{"compound": "Hg3 S2 Te1", "space_group": "#156", "system": "Mn substitutional on Hg (MnHg) (next to 3 S and 1 Te), 1 out of 12", "method": "DFT (r2SCAN)", "remark": "doubtful: the moment doesn't fit the electron count, so bands are partly filled on this k-mesh", "total magnetic moment per cell [Bohr magnetons]": 4.889, "max. atomic spin moment m_s [Bohr magnetons]": 4.256}
{"compound": "Ge1 N8 Si5", "space_group": "#82", "system": "neutral missing N atom (VN) (next to 1 Ge and 2 Si), calculated in a cell of 28 atoms", "method": "DFT (LDA)", "total magnetic moment per cell [Bohr magnetons]": 0.997, "max. atomic spin moment m_s [Bohr magnetons]": 0.155}
{"compound": "SbTiNbO6", "space_group": "P-1", "system": "N substituting for O (site 4 of 6), 8.33% N", "method": "DFT-PBEsol", "total magnetic moment per cell [Bohr magnetons]": 1, "max. atomic spin moment m_s [Bohr magnetons]": 0.496}
{"compound": "lithium tantalum niobium oxide Li₂TaNbO₆", "space_group": "#146", "system": "neutral missing Ta atom (VTa), calculated in a cell of 40 atoms", "method": "WC", "total magnetic moment per cell [Bohr magnetons]": 5, "max. atomic spin moment m_s [Bohr magnetons]": 0.954}
{"compound": "indium aluminum oxide In₃AlO₆", "space_group": "#146", "system": "neutral missing In atom (VIn) (site 2 of 3), calculated in a cell of 40 atoms", "method": "optB88-vdW", "total magnetic moment per cell [Bohr magnetons]": 3, "max. atomic spin moment m_s [Bohr magnetons]": 0.503}
{"compound": "indium aluminum gallium nitride In₃Al₂GaN₆", "space_group": "#8", "system": "neutral missing Al atom (VAl), calculated in a cell of 36 atoms", "method": "DFT (r2SCAN)", "total magnetic moment per cell [Bohr magnetons]": 3, "max. atomic spin moment m_s [Bohr magnetons]": 0.564}
{"compound": "tungsten molybdenum sulfide WMoS₄", "system": "In substitutional on Mo (InMo) in a sheet, biaxial strain ε_∥ = +1%, In doping level 16.7%", "method": "DFT-PBE", "remark": "doubtful", "total magnetic moment per cell [Bohr magnetons]": 1}
{"compound": "InAlN2", "space_group": "R3m", "system": "C substituting for N (next to 1 Al and 3 In), 1 in 14", "method": "hybrid DFT (HSE06)", "remark": "doubtful", "total magnetic moment per cell [Bohr magnetons]": 1}
{"compound": "yttrium scandium indium nitride YSc₃InN₅", "space_group": "#107", "system": "C substitutional on N (CN) (next to 2 Sc and 4 Y), 1 out of 25", "method": "DFT-PBEsol", "remark": "doubtful", "total magnetic moment per cell [Bohr magnetons]": 0.393, "max. atomic spin moment m_s [Bohr magnetons]": 0.165}
{"compound": "Br1 Hf2 I1 N2", "system": "Se substitutional on Br (SeBr) in a sheet, 1 out of 4", "method": "DFT-PBE", "remark": "doubtful: the moment doesn't fit the electron count, so bands are partly filled on this k-mesh", "total magnetic moment per cell [Bohr magnetons]": 0.554, "max. atomic spin moment m_s [Bohr magnetons]": 0.149}
{"compound": "Hg1 Se1 Te2 Zn2", "space_group": "#156", "system": "Mn substitutional on Zn (MnZn) (next to 3 Se and 1 Te), 1 out of 8", "method": "PBE0", "remark": "doubtful", "total magnetic moment per cell [Bohr magnetons]": 5, "max. atomic spin moment m_s [Bohr magnetons]": 4.470}
{"compound": "C1 Ge5 Si6", "space_group": "#25", "system": "B substitutional on Si (BSi) (site 2 of 4), 1 out of 12", "method": "HSEsol", "remark": "doubtful", "total magnetic moment per cell [Bohr magnetons]": 0.001, "max. atomic spin moment m_s [Bohr magnetons]": 0.000}
{"compound": "CeO2", "space_group": "I4/mmm", "system": "N substituting for O, under +1.6% of biaxial strain in the (001) plane, 1 in 16", "method": "r²SCAN+rVV10", "total magnetic moment per cell [Bohr magnetons]": 1, "max. atomic spin moment m_s [Bohr magnetons]": 0.541}
{"compound": "scandium copper indium oxide ScCu₂InO₄", "space_group": "#10", "system": "neutral O self-interstitial (Oᵢ), calculated in a cell of 32 atoms", "method": "PBE+U", "total magnetic moment per cell [Bohr magnetons]": 2, "max. atomic spin moment m_s [Bohr magnetons]": 0.434}
{"compound": "TiO2", "space_group": "Imma", "system": "N substituting for O (site 1 of 2), under +3% of biaxial strain in the (100) plane, 2.78% N", "method": "DFT-PBEsol", "total magnetic moment per cell [Bohr magnetons]": 1, "max. atomic spin moment m_s [Bohr magnetons]": 0.507}
{"compound": "CdZn2O3", "space_group": "Imm2", "system": "Cu substituting for Zn, 1 in 10", "method": "DFT-PBEsol", "total magnetic moment per cell [Bohr magnetons]": 1.074, "max. atomic spin moment m_s [Bohr magnetons]": 0.568}
{"compound": "indium gallium aluminum phosphide In₂GaAl₃P₆", "space_group": "#8", "system": "neutral missing Al atom (VAl) (site 1 of 2), calculated in a cell of 36 atoms", "method": "DFT-PBE", "remark": "doubtful: the moment doesn't fit the electron count, so bands are partly filled on this k-mesh", "total magnetic moment per cell [Bohr magnetons]": 1.111, "max. atomic spin moment m_s [Bohr magnetons]": 0.237}
{"compound": "gamma-Ge3N4", "space_group": "Fd-3m", "system": "C substituting for N, 3.12% C", "method": "DFT-PBEsol", "total magnetic moment per cell [Bohr magnetons]": 1, "max. atomic spin moment m_s [Bohr magnetons]": 0.227}
{"compound": "HfSnO4", "space_group": "Cmmm", "system": "neutral Sn vacancy, 24-atom cell", "method": "DFT-PBEsol", "total magnetic moment per cell [Bohr magnetons]": 3.994, "max. atomic spin moment m_s [Bohr magnetons]": 0.612}
{"compound": "NaReO4", "space_group": "I41/a", "system": "N substituting for O, 12.5% N", "method": "DFT-PBEsol", "total magnetic moment per cell [Bohr magnetons]": 1, "max. atomic spin moment m_s [Bohr magnetons]": 0.452}
{"compound": "yttrium scandium indium nitride YScInN₃", "space_group": "#156", "system": "neutral missing Y atom (VY), calculated in a cell of 24 atoms", "method": "DFT (r2SCAN)", "total magnetic moment per cell [Bohr magnetons]": 2.946, "max. atomic spin moment m_s [Bohr magnetons]": 0.342}
{"compound": "wurtzite AlN", "space_group": "P63mc", "system": "neutral H interstitial, 48-atom cell", "method": "DFT (LDA)", "total magnetic moment per cell [Bohr magnetons]": 1, "max. atomic spin moment m_s [Bohr magnetons]": 0.512}
{"compound": "indium gallium aluminum oxide InGaAl₂O₆", "space_group": "#146", "system": "neutral missing In atom (VIn), calculated in a cell of 40 atoms", "method": "PW91", "total magnetic moment per cell [Bohr magnetons]": 3, "max. atomic spin moment m_s [Bohr magnetons]": 0.552}
{"compound": "α-Al₂O₃", "space_group": "#167", "system": "H substitutional on O (HO), 1 out of 24", "method": "DFT (r2SCAN)", "total magnetic moment per cell [Bohr magnetons]": 1, "max. atomic spin moment m_s [Bohr magnetons]": 0.052}
{"compound": "B1 N1", "system": "Ge substitutional on N (GeN) in a sheet, 1 out of 16", "method": "DFT-PBEsol", "total magnetic moment per cell [Bohr magnetons]": 1, "max. atomic spin moment m_s [Bohr magnetons]": 0.340}
{"compound": "PbClI", "space_group": "Pnma", "system": "Se substituting for Cl, 1 in 8", "method": "DFT-PBE", "total magnetic moment per cell [Bohr magnetons]": 0.997, "max. atomic spin moment m_s [Bohr magnetons]": 0.319}
{"compound": "C3 Si5", "space_group": "#215", "system": "In substitutional on Si (InSi) (next to 4 Si), 1 out of 20", "method": "DFT (r2SCAN)", "remark": "doubtful: the moment doesn't fit the electron count, so bands are partly filled on this k-mesh", "total magnetic moment per cell [Bohr magnetons]": 0.851, "max. atomic spin moment m_s [Bohr magnetons]": 0.146}
{"compound": "magnesium manganese oxide MgMnO₃", "space_group": "#148", "system": "In substitutional on Mg (InMg), 1 out of 8", "method": "DFT-PBEsol", "remark": "doubtful: the moment doesn't fit the electron count, so bands are partly filled on this k-mesh", "total magnetic moment per cell [Bohr magnetons]": 0.799, "max. atomic spin moment m_s [Bohr magnetons]": 2.731}
{"compound": "Ni2SiO4", "space_group": "Fd-3m", "system": "Sb substituting for Si, 1 in 4", "method": "MS2", "total magnetic moment per cell [Bohr magnetons]": 15.04, "max. atomic spin moment m_s [Bohr magnetons]": 1.657}
{"compound": "Na3As-type Rb₃Sb", "system": "Sn substitutional on Sb (SnSb), 1 out of 6", "method": "AM05", "remark": "doubtful: the moment doesn't fit the electron count, so bands are partly filled on this k-mesh", "total magnetic moment per cell [Bohr magnetons]": 1.25, "max. atomic spin moment m_s [Bohr magnetons]": 0.672}
{"compound": "Mo1 S2 Se2 W1", "space_group": "#156", "system": "Cl substitutional on S (ClS) (next to 3 Mo), -1.5% biaxial strain in the (0001) plane, 1/8 doping", "method": "DFT-PBEsol", "remark": "doubtful", "total magnetic moment per cell [Bohr magnetons]": 0.001, "max. atomic spin moment m_s [Bohr magnetons]": 0.000}
{"compound": "gallium aluminum nitride GaAlN₂", "space_group": "#156", "system": "Mn substitutional on Al (MnAl) (site 1 of 2), 1 out of 8", "method": "DFT-PBE", "remark": "doubtful", "total magnetic moment per cell [Bohr magnetons]": 3.998}